Computed values

According to r2SCAN+rVV10 shifted to the HSE06 gap, C₈H₆O₅Zn [No. 29] has a refractive index at 589 nm for light polarized along a of 1.62, a RI at 589 nm (along b) of 1.78 and a refractive index along the c axis at 589 nm of 1.92.
At the r2SCAN+rVV10 shifted to the HSE06 gap level, C₁₁H₁₁NO₄ [No. 2] shows a refractive index at 589 nm for light polarized along a of 1.56, a refractive index at 589 nm in a direction 19° from the b axis of 2.02 and a refractive index (589 nm, 29° from c) of 2.26.
According to r2SCAN shifted to the HSE06 gap, Sr2SmBiO6 [P21/c] has an index of refraction at 589 nm for light polarized perpendicular to the ab-plane of 2.03, a RI at 589 nm (along b) of 2.05 and a refractive index at 589 nm for light polarized along a of 2.05.
At the r2SCAN+rVV10 shifted to the HSE06 gap level, IrBrCl₆ [No. 15] shows a refractive index at 589 nm for light polarized along a of 1.82, a RI at 589 nm (along b) of 2.09 and an index of refraction at 589 nm for light polarized perpendicular to the ab-plane of 2.32.
According to r2SCAN shifted to the HSE06 gap, LiSbTe₃O₁₂ [No. 3] has a RI at 589 nm (almost normal to the bc plane) of 1.89, a RI at 589 nm (along b) of 1.94 and a refractive index (589 nm, 7° from c) of 1.97.
At the r2SCAN shifted to the HSE06 gap level, CuK₄Si₂O₇ [No. 2] shows a refractive index (589 nm, 35° from c) of 1.53, a n(589 nm) at 24° from the a axis of 1.55 and a refractive index at 589 nm in a direction 47° from the b axis of 1.63.
At the r2SCAN+rVV10 shifted to the HSE06 gap level, UOI₃ [No. 12] shows a refractive index (589 nm, 38° from c) of 2.77, a refractive index at 589 nm in a direction 14° from the b axis of 2.79 and a n(589 nm) at 7° from the a axis of 3.36.
At the r2SCAN+U shifted to the HSE06 gap level, CsMnCl3·2H2O [Pcca] shows a refractive index at 589 nm for light polarized along a of 1.70, a RI at 589 nm (along b) of 1.63 and a refractive index along the c axis at 589 nm of 1.66.